Simulation summary

| Compound | Space group | Case | Method | Remark | Result |
|---|---|---|---|---|---|
| gallium nitride | - | manganese-on-gallium substitution next to a vacant nitrogen site, net spin 5 μB at charge 0 and 4 μB at charge -1 | r2SCAN + one-dimensional multiphonon theory with HSE06 coupling | other routes probably dominate; such values missed their lab check badly, and real capture can be far faster | electron trapping cross-section at room temperature, direct multiphonon mechanism, trap charge 0 before capture 2.9e-19 cm²; direct multiphonon hole capture cross-section at room temperature, charge state -1 4.7e-24 cm² |
| corundum (alumina) | - | tellurium-on-oxygen substitution, net spin 0 μB at charge +2 and 1 μB at charge +1 | r2SCAN + one-dimensional multiphonon theory with HSE06 coupling | other routes probably dominate; such values missed their lab check badly, and real capture can be far faster | electron trapping cross-section at room temperature, direct multiphonon mechanism, trap charge +2 before capture 8.3e-23 cm² |
| monoclinic hafnium oxide | - | carbon-on-oxygen substitution next to a lanthanum-on-hafnium substitution, on the O site with 3 Hf neighbours at a mean 2.08 Å, net spin 1 μB at charge +2 and 2 μB at charge +1, in a metastable form at charge +2 | DD-r2SCAN + one-dimensional multiphonon theory with HSE06 coupling | it has rearranged away from the named sites; one charge is never the lowest (negative U); the host also self-traps holes; from an extrapolated curve; other routes probably dominate; such values missed their lab check badly, and real capture can be far faster | direct multiphonon hole capture cross-section at room temperature, charge state +1 3.1e-24 cm² |
| cubic scandium oxide | Ia-3 | zirconium-on-scandium substitution, on the Sc site with 6 O neighbours at a mean 2.12 Å, net spin 0 μB at charge +1 and 1 μB at charge 0 | r2SCAN + one-dimensional multiphonon theory with HSE06 coupling | one charge is never the lowest (negative U); from an extrapolated curve; other routes probably dominate; such values missed their lab check badly, and real capture can be far faster | electron trapping cross-section at room temperature, direct multiphonon mechanism, trap charge +1 before capture 3e-18 cm² |
| alpha-quartz silica | P3_221 | germanium-on-silicon substitution next to interstitial sodium, net spin 1 μB at charge 0 and 0 μB at charge -1, in a metastable form at charge -1 | r2SCAN + one-dimensional multiphonon theory with HSE06 coupling | one charge is never the lowest (negative U); other routes probably dominate; such values missed their lab check badly, and real capture can be far faster | direct multiphonon hole capture cross-section at room temperature, charge state -1 8.7e-24 cm² |
| rutile germanium dioxide | P4_2/mnm | zinc-on-germanium substitution, net spin 1 μB at charge -1 and 0 μB at charge -2 | HSE06 + one-dimensional multiphonon theory | from an extrapolated curve; other routes probably dominate; such values missed their lab check badly, and real capture can be far faster | direct multiphonon hole capture cross-section at room temperature, charge state -2 4.3e-22 cm²; direct multiphonon hole capture cross-section at 150 K, charge state -2 8.1e-22 cm²; direct multiphonon hole capture cross-section at 450 K, charge state -2 3.1e-22 cm²; direct multiphonon rate coefficient for hole capture at room temperature into the defect with initial charge q = -2 4.4e-15 cm³/s; thermal activation energy of σp near 300 K, hole capture by the defect in charge state -2 -0.02 eV |
| baddeleyite (zirconia) | - | copper-on-zirconium substitution, net spin 1 μB at charge -2 and 0 μB at charge -3 | HSE06 + one-dimensional multiphonon theory | such values missed their lab check badly, and real capture can be far faster | electron trapping cross-section at room temperature, direct multiphonon mechanism, trap charge -2 before capture 1.5e-19 cm²; electron trapping cross-section at 150 K, direct multiphonon mechanism, trap charge -2 before capture 1.3e-20 cm²; electron trapping cross-section at 450 K, direct multiphonon mechanism, trap charge -2 before capture 4.1e-19 cm²; nonradiative electron capture coefficient at room temperature, direct multiphonon emission, for a center initially in charge state -2 9.8e-13 cm³/s; apparent activation energy for thermally activated electron capture, from σn(T) near 300 K, capture at charge -2 0.07 eV |
| zinc-blende InP | F-43m | Nb on In's site, net spin 1 μB at charge +1 and 2 μB at charge 0 | r2SCAN + one-dimensional multiphonon theory with HSE06 coupling | from an extrapolated curve; other routes probably dominate; such values missed their lab check badly, and real capture can be far faster | direct multiphonon hole capture cross-section at room temperature, charge state 0 5.5e-21 cm² |
| wurtzite AlN | P63mc | Ir on Al's site, net spin 2 μB at charge 0 and 3 μB at charge -1 | HSE06 + one-dimensional multiphonon theory | from an extrapolated curve; other routes probably dominate; such values missed their lab check badly, and real capture can be far faster | direct multiphonon hole capture cross-section at room temperature, charge state -1 2.1e-24 cm²; direct multiphonon hole capture cross-section at 450 K, charge state -1 3.2e-23 cm²; direct multiphonon rate coefficient for hole capture at room temperature into the defect with initial charge q = -1 1.9e-17 cm³/s; thermal activation energy of σp near 300 K, hole capture by the defect in charge state -1 0.14 eV |
| 4H-silicon carbide | P6_3mc | phosphorus-on-silicon substitution next to a vacant silicon site, on the hexagonal site of Si and the quasi-cubic site of Si, net spin 1 μB at charge -2 and 0 μB at charge -3 | DD-r2SCAN + one-dimensional multiphonon theory with HSE06 coupling | such values missed their lab check badly, and real capture can be far faster | electron trapping cross-section at room temperature, direct multiphonon mechanism, trap charge -2 before capture 1.6e-20 cm² |
| beta-Si3N4 | P63/m | O on N's site next to a vacancy of N, on the N site with 3 Si neighbours at a mean 1.73 Å and the N site with 3 Si neighbours at a mean 1.74 Å, net spin 0 μB at charge 0 and 1 μB at charge -1, in a metastable form at charge 0 | HISS + one-dimensional multiphonon theory with HSE06 coupling | from an extrapolated curve; such values missed their lab check badly, and real capture can be far faster | electron trapping cross-section at room temperature, direct multiphonon mechanism, trap charge 0 before capture 5.7e-20 cm² |
| rutile tin dioxide | - | nitrogen-on-oxygen substitution, net spin 2 μB at charge +1 and 1 μB at charge 0 | DD-r2SCAN + one-dimensional multiphonon theory with HSE06 coupling | one charge is never the lowest (negative U); other routes probably dominate; such values missed their lab check badly, and real capture can be far faster | electron trapping cross-section at room temperature, direct multiphonon mechanism, trap charge +1 before capture 2.8e-19 cm²; direct multiphonon hole capture cross-section at room temperature, charge state 0 1.9e-17 cm² |